{"compound": "Ni10AlGaAs2", "space_group": "No. 139", "method": "DFT (PBEsol)", "remark": "doubtful: the average over energy may be far from the value at the Fermi level itself, and can even change the other way", "density of states N(E) averaged over approximately EF ± 0.4 eV [states/eV per atom]": 0.412}
{"compound": "Ta2VSnSe8", "space_group": "No. 156", "system": "ε_[11-20] = -1%, uniaxial", "method": "rev-vdW-DF2", "density of states N(E) averaged over approximately EF ± 0.4 eV [states/eV per atom]": 0.521, "spin polarisation in the vicinity of the Fermi level [%]": 26.48, "maximum local spin moment [μ_B]": 1.219, "elastic strain energy [meV per atom]": 0.822, "σ (uniaxial, tension positive) [GPa]": -1.101}